orthorhombic ZnSiO3 (zinc metasilicate) [Ibam, #72] (-1% [001] uniaxial strain) was studied in PBEsol, where its ε(0) equals 6. Within r2SCAN+D3(BJ), rhombohedral C3H12GaN [R3m, #160] (external pressure of 4 GPa) is found to have a lowest optical phonon frequency at Γ (imaginary shown as negative) of -187.8 cm^-1. Within PBEsol, monoclinic Ca1 Cu4 O6 Sr1 [P21/m, #11] is found to have a Debye temperature derived from elastic moduli of 303.0 K. Within HSE06, triclinic Au6 Ti1 Y1 [P1, #1] is found to have a density of electronic states g(E) within roughly 0.4 eV on either side of the Fermi level of 0.388 states/eV per atom. hexagonal BP (boron phosphide) [P63/mmc, #194] ((0001) in-plane biaxial strain of +1.5%) was studied in HSE06, where its computed bandgap energy equals 1.2 eV. When unstrained BP (F-43m) is measured, the band gap is 2.0 eV (298 K). Within GLLB-SC, monoclinic Br4 Hg1 Pb1 Tl2 [C2/m, #12] ((100) in-plane biaxial strain of -0.5%) is found to have a computed bandgap energy of 3.4 eV. ZnGa2S4 [P-3m1] was studied in SOGGA11-X, where its computed minimum direct band gap equals 3.538 eV. rhombohedral Fe9 Hf2 Sc1 [R-3m, #166] was studied in OFR2, where its density of electronic states g(E) within roughly 0.4 eV on either side of the Fermi level equals 0.855 states/eV per atom, its DOS spin polarization near EF equals 3.02 % and its largest local spin magnetic moment μ_spin equals 2.128 μB. monoclinic Al3 In3 Se2 Te4 [Cm, #8] was studied in rev-vdW-DF2, where its computed minimum direct band gap equals 0.982 eV. monoclinic C13H11Br2N2Sb [Cm, #8] (+2% equibiaxial strain in (001), other strain components zero) was studied in LDA (remark: doubtful), where its hole effective mass mh* harmonically averaged over directions equals 6.869 m_0. Within r²SCAN, orthorhombic Ni1 O1 Zr3 [Cmcm, #63] ((001) in-plane biaxial strain of -1%) is found to have a longest Zr bond length in the first coordination shell of 2.325 Å and a strain perpendicular to the (001) plane of 0.738 %. Within WC, cubic B1 Pt6 Ti2 [Fm-3m, #225] is found to have a density of electronic states g(E) within roughly 0.2 eV on either side of the Fermi level of 1.340 states/eV per atom, a DOS spin polarization near EF of 59.60 % and a largest local spin magnetic moment μ_spin of 0.959 μB.